Simulation summary

When the $\mathrm{Cd_{Sc}}$ defect in Bi1 Sb1 Sc2 in P6$_3$/mmc (1 of 16 replaced) is calculated with PET-OMat-S (machine-learned potential), the substitution energy is 2.28 eV.
We ran rVV10 on P substituting for S (site 4 of 7) in NbW3S7Te in P3m1 (1 in 21) and found that its substitution energy is 1.56 eV.
We ran r²SCAN+rVV10 on the $\mathrm{In_{Ge}}$ defect (site 1 of 2) in Ge2 La1 O8 Ta1 in I-4 (1 of 4 replaced) and found that its substitution energy is 1.43 eV.
When the $\mathrm{Ge_{Sb}}$ defect in Th3P4-type Th$_3$Sb$_4$ (1 of 16 replaced) is calculated with r2SCAN, the substitution energy is 0.98 eV.
We ran AM05 on the $\mathrm{As_{N}}$ defect (site 1 of 3) in In1 N6 Sc3 Y2 in C2 (1 of 18 replaced) (remark: doubtful: it includes the strain energy of another functional's geometry) and found that its substitution energy is 3.89 eV.
We ran vdW-DF2 on the $\mathrm{Si_{Ga}}$ defect (site 4 of 4) in Ga9 Sc2 Ti1 in P4/mmm (1 of 18 replaced) (remark: doubtful: it includes the strain energy of another functional's geometry) and found that its substitution energy is 0.62 eV.
When the $\mathrm{S_{Te}}$ defect (3-fold site) in rhombohedral bismuth telluride (1 of 21 replaced) is calculated with rVV10, the substitution energy is -0.22 eV.
We ran PBEsol on the $\mathrm{In_{Hg}}$ defect in Hg1 O2 Zn1 in I-42d (1 of 8 replaced) and found that its substitution energy is -2.83 eV.
When Ir substituting for Cr in C15 NbCr2 in Fd-3m (1 in 16) is calculated with HSE06 (remark: doubtful: it includes the strain energy of another functional's geometry), the substitution energy is -1.93 eV.
When the $\mathrm{Pb_{Bi}}$ defect (3-fold site) in Bi2 O1 S2 in Cmc2$_1$ (1 of 12 replaced) is calculated with r2SCAN, the substitution energy is 0.68 eV.
When Li substituting for Ti in B11 TiAu in P4/nmm (1 in 16) is calculated with r²SCAN+SOC (remark: doubtful: it includes the strain energy of another functional's geometry), the substitution energy is 1.35 eV.
When the $\mathrm{S_{O}}$ defect in Au1 Ba1 O2 in P6$_3$/mmc (1 of 16 replaced) is calculated with TM, the substitution energy is 1.45 eV.